When the (001) surface of VSi2O6 (C2/c, no. 15) (thickness t = 5.0 Å) is calculated with r2SCAN, the surface energy is 1.62 J m⁻².

When the (001) surface of SrPb2F6 (Immm, no. 71) (thickness t = 12.4 Å) is calculated with r2SCAN, the surface energy is 0.33 J m⁻².